Computed values

## Ge5SiN8 (I-4), neutral N-site vacancy (VN) (next to 3 Ge), 28-atom cell, chemical potentials of the pure elements
DFT-PBE results
formation energy: 2.3 eV

## In2PAs(11-20) surface (R3m), thickness t = 8.6 Å
DFT-HSE06 results
theoretical smallest direct gap: 1.618 eV

## InGaScAlO6 (R3)
SevenNet-l3i5 (machine-learned potential) results
elastic constant C44: 76.73 GPa
highest zone-centre vibration of the computed cell: 654.2 cm⁻¹
energy of mixing from InGaAl2O6 and InGaSc2O6 in the R3 structure: 21.56 meV/atom
Poisson's ratio (Hill average): 0.305
longitudinal speed of sound in a polycrystal: 7.402 km/s
transverse speed of sound in a polycrystal: 3.919 km/s

## GaAl3O6 (R3), neutral O-site vacancy (VO) (site 1 of 2), 40-atom cell, chemical potentials of the pure elements
DFT-PBEsol results
remark: doubtful: it includes the strain energy of another functional's geometry
formation energy: 5.6 eV